DFT (PBEsol) predicts that F substituting for O (next to 2 Ti) in Ba2TiTaO6 [Cmmm] (1 in 18) has a density of states N(E) averaged over approximately EF ± 0.4 eV of 0.250 states/eV per atom.
DFT (PBE) gives a neutral V_P center in Zr6P2O [C2/m] (27-atom cell) a density of states N(E) averaged over approximately EF ± 0.4 eV of 0.738 states/eV per atom.